Simulation summary

| crystal | method | N(E) within ~0.2 eV of EF [states/eV per atom] | mean carrier speed at the Fermi energy [10⁵ m/s] |
|---|---|---|---|
| B2 RuSc | DFT-LDA | 0.905 | 5.314 |